Calculations on a pair made of Ta incorporated on the Zr sublattice and Sc incorporated on the Zr sublattice in monoclinic ZrO2 (P21/c, no. 14) (charge -1, spin 1/2, about C1 symmetry, nucleus: Zr with 7 O at 2.06 to 2.26 Å, 3.47 Å from the atom with the most spin) with DFT-HSE06 (remark: hardly checked against measurements for such a metal; the isotropic part is numerically unsure by about 3 MHz; the isotropic part lacks core polarization) yield an isotropic ⁹¹Zr hyperfine coupling a of -5.52 MHz.
Calculations on a pair made of W incorporated on the Hf sublattice and Sc incorporated on the Hf sublattice in ordered Hf0.5Zr0.5O2 (Pc, no. 7) (polar orthorhombic phase, Hf and Zr in alternate (001) planes, charge 0, spin 1/2, about C1 symmetry, nucleus: Zr with 7 O at 2.03 to 2.25 Å, 3.47 Å from the atom with the most spin) with DFT-HSE06 (remark: hardly checked against measurements for such a metal; the isotropic part is numerically unsure by about 3 MHz; the isotropic part lacks core polarization) yield an isotropic ⁹¹Zr hyperfine coupling a of -11.5 MHz.
Calculations on a pair made of a Si vacancy and an O vacancy in zircon (ZrSiO4) (charge -3, spin 1/2, about Cs symmetry, nucleus: Zr with 7 O at 2.14 to 2.30 Å, with the most spin) with DFT-HSE06 (remark: hardly checked against measurements for such a metal; much of the isotropic part may be the PAW potential's error; the isotropic part is numerically unsure by about 3 MHz; the orbital term is left out, and may be large; the isotropic part lacks core polarization) yield an isotropic ⁹¹Zr hyperfine coupling a of -79.9 MHz.
Calculations on a pair made of Zr incorporated on the Al sublattice and O incorporated on the N sublattice in AlN (charge +1, spin 1/2, about Cs symmetry, nucleus: Zr with 4 N at 2.04 to 2.69 Å and 1 O at 2.20 Å, part of the defect and with the most spin) with DD-PBE0 on HSE06 geometries (remark: hardly checked against measurements for such a metal; much of the isotropic part may be the PAW potential's error; the isotropic part is numerically unsure by about 3 MHz; the orbital term is left out, and may be large; the isotropic part lacks core polarization) yield an isotropic ⁹¹Zr hyperfine coupling a of 116 MHz.
With PBEsol on HSE06 geometries, we obtain for a pair made of Zr incorporated on the Hf sublattice and Si incorporated on the Hf sublattice in polar orthorhombic HfO2 (Pca21, no. 29) (charge -1, spin 1/2, about C1 symmetry, nucleus: Zr with 7 O at 2.06 to 2.26 Å, part of the defect, 3.26 Å from the atom with the most spin) (remark: the isotropic part is numerically unsure by about 3 MHz; the electron may be partly the host's own; the isotropic part lacks core polarization) an isotropic ⁹¹Zr hyperfine coupling a of 2.85 MHz.